Computed values

[DFT (LDA)] hexagonal LaPO4, Cu_i (q = 0), relative to the pure elements, supercell of 36 atoms (remark: doubtful: it includes the strain energy of another functional's geometry): formation energy = 3.6 eV
[hybrid DFT (HSE06)] ZnCdMgO3 (space group #10), V_Zn (q = 0) (site 1 of 2), relative to the pure elements, supercell of 24 atoms (remark: doubtful: it includes the strain energy of another functional's geometry): formation energy = 5.4 eV